Computed values

We ran B3LYP-D4/C-PCM on the first transition state in the aqueous cleavage of the Hf-N bond of Hf(OH)3-NHHf(OH)3 (a cluster model of the oxidised surface of a nitride of Hf) by HF with H3O⁺ (3 further explicit waters, etchant at 1 mol/L, its parts already together, a path on which the metal first binds the new group; at this point: Hf-F forms) and found that its internuclear distance of the scissile Hf–N bond to the leaving group is 2.273 Å, its magnitude of the imaginary wavenumber is 142 1/cm, its length of the forming Hf–F bond is 2.884 Å and its angle of the bond being formed to the leaving-group bond is 136 degrees.
When gaseous Hf(NHMe)4 is calculated with PBE0-D3(BJ), the R(Hf-N), central atom-ligand is 2.037 Å, the intrinsic atomic orbital (IAO) charge of the central Hf atom is 1.42 e and the Bader charge of the central Hf atom is 2.48 e.
When gaseous Hf(NCO)3 (name: tris(isocyanato)hafnium) is calculated with ωB97X-D3(BJ), the central atom–ligand distance d(Hf–N) is 2.035 Å and the N–Hf–N interatomic angle is 120 degrees.
We ran B3LYP-D4/C-PCM on the second transition state in the aqueous cleavage of the Hf-N bond of Hf(OH)3-NH2 (a cluster model of the oxidised surface of a nitride of Hf) by HF (3 further explicit waters, etchant at 1 mol/L, a path on which the metal first binds the new group; at this point: Hf-N breaks) and found that its internuclear distance of the scissile Hf–N bond to the leaving group is 3.146 Å and its magnitude of the imaginary wavenumber is 102 1/cm.
When gaseous Hf(NEtMe)3⁻ (singlet, anion of: tris(ethylmethylamido)hafnium) is calculated with ωB97X-D3(BJ) (remark: more diffuse functions might bind the anion more), the central atom–ligand distance d(Hf–N) is 2.075 Å, the smallest N–Hf–N bond angle is 112 degrees and the largest N–Hf–N bond angle is 126 degrees.
When the intermediate in the aqueous cleavage of the Hf-N bond of Hf(OH)3-NH2 (a cluster model of the oxidised surface of a nitride of Hf) by HCl (3 further explicit waters, etchant at 1 mol/L, its parts already together, a path on which the metal first binds the new group; at this point: with the bond whole and a new group other than water on the metal) is calculated with B3LYP-D4/C-PCM, the internuclear distance of the scissile Hf–N bond to the leaving group is 2.384 Å, the Hf-Cl bond length (entering group) is 2.567 Å and the angle between the newly formed bond and the leaving-group bond is 82 degrees.
When the second transition state in the aqueous cleavage of the Hf-N bond of Hf(NH2)3-NHHf(NH2)3 (a cluster model of a nitrogen-rich nitride of Hf) by F⁻ (3 further explicit waters, etchant at 1 mol/L, a path on which the metal first binds the new group; at this point: Hf-N breaks) is calculated with B3LYP-D4/C-PCM, the internuclear distance of the scissile Hf–N bond to the leaving group is 3.249 Å and the magnitude of the imaginary wavenumber is 94 1/cm.
When gaseous Hf(NMe2)3(NEt2) is calculated with PBE0-D3(BJ), the R(Hf-N), central atom-ligand is 2.036 Å, the intrinsic atomic orbital (IAO) charge of the central Hf atom is 1.35 e and the Bader charge of the central Hf atom is 2.44 e.
We ran B3LYP-D4/C-PCM on the transition state in the aqueous cleavage of the Hf-N bond of Hf(OH)3-NH2 (a cluster model of the oxidised surface of a nitride of Hf) by water (3 further explicit waters, in pure water, hydrolysis; at this point: Hf-N breaks) and found that its internuclear distance of the scissile Hf–N bond to the leaving group is 3.270 Å and its magnitude of the imaginary wavenumber is 135 1/cm.
When gaseous Hf(NEt2) (name: (diethylamido)hafnium) is calculated with ωB97X-D3(BJ), the Hf–N separation is 1.986 Å.
When gaseous Hf(NMe2)(OEt)⁺ (doublet, cation of: (dimethylamido)(ethoxo)hafnium) is calculated with ωB97X-D3(BJ), the Hf–N separation is 1.957 Å, the Hf–O separation is 1.841 Å and the N-Hf-O bond angle is 109 degrees.
We ran ωB97X-D3(BJ) on the gas-phase reaction Hf(CH3O)(MeCp)2(CH3) + Si(NH2)4 → Hf(CH3O)(MeCp)2(NH2) + Si(CH3)(NH2)3 (second reactant: a molecular model of an amino group; surface modeled: silicon nitride) and found that its new Hf–N bond length in the first product is 2.07 Å, its Mayer bond order between the newly bonded Hf and N atoms in the first product is 1.13, its first product's Hirshfeld charge on hafnium is 0.58 e, its d(Si–C) of the new bond in the second product is 1.87 Å, its second-product Mayer bond order for the newly created Si–C bond is 1.12 and its partial atomic charge of silicon in the second product (Hirshfeld method) is 0.45 e.
We ran ωB97X-D3(BJ) on the gas-phase ligand exchange HfCl4 + SiH3N(CH3)2 → Hf(N(CH3)2)Cl3 + SiH3Cl and found that its new Hf–N bond length in the first product is 1.98 Å, its Mayer bond order between the newly bonded Hf and N atoms in the first product is 1.20, its first product's Hirshfeld charge on hafnium is 0.66 e, its d(Si–Cl) of the new bond in the second product is 2.05 Å, its second-product Mayer bond order for the newly created Si–Cl bond is 1.13 and its partial atomic charge of silicon in the second product (Hirshfeld method) is 0.34 e.
When the first intermediate in the aqueous cleavage of the Hf-N bond of Hf(NH2)3-NHHf(NH2)3 (a cluster model of a nitrogen-rich nitride of Hf) by HF2⁻ (3 further explicit waters, etchant at 1 mol/L, a path on which the metal first binds the new group; at this point: with the bond whole and a new group other than water on the metal) is calculated with B3LYP-D4/C-PCM, the internuclear distance of the scissile Hf–N bond to the leaving group is 2.317 Å.
We ran ωB97X-D3(BJ) on gaseous Hf(NMe2)2(OH)2 (name: bis(dimethylamido)dihydroxohafnium) and found that its central atom–ligand distance d(Hf–N) is 2.044 Å, its central atom–ligand distance d(Hf–O) is 1.948 Å, its N–Hf–N interatomic angle is 105 degrees, its minimum N-Hf-O angle is 105 degrees, its widest N–Hf–O angle is 114 degrees and its O–Hf–O interatomic angle is 113 degrees.
When the reactant complex of the gas-phase reaction Hf(N(CH3)2)3Cp + cyclo[OSiH2OSiH2] → Hf(OSiH2OSiH2N(CH3)2)(N(CH3)2)2Cp (singlet; second reactant: a molecular model of a siloxane ring of two Si; surface modeled: silica) is calculated with ωB97X-D3(BJ), the r(Hf–N) of the scissile bond is 2.28 Å, the Hf-N MBO (bond broken on reaction) is 0.46, the r(Si–O) of the scissile bond is 1.70 Å, the Si-O MBO (bond broken on reaction) is 1.03, the separation of the hafnium and oxygen atoms between which the reaction forms a bond is 3.77 Å and the MBO of the Hf–O bond that forms in the reaction is 0.02.